Calculated properties

crystal	space group	functional	remark	result
ordered RbCuS0.5Se0.5	Amm2, No. 38	TASK	doubtful	harmonic mean of the directional hole effective masses 0.714 m0
ordered Mg0.6Zn0.4Se0.4Te0.6	R3m, No. 160	TM	-	harmonic mean of the directional hole effective masses 0.344 m0
Li2GaBSe4	I-4	r2SCAN meta-GGA	-	harmonic mean of the directional hole effective masses 0.454 m0
BaAlGaTe4	P-42m	N12	-	harmonic mean of the directional hole effective masses 0.311 m0; highest zone-center phonon frequency of the computed cell 326.8 1/cm; mixing energy relative to BaAl2Te4 and BaGa2Te4 in the P4/nbm structure 1.572 meV/atom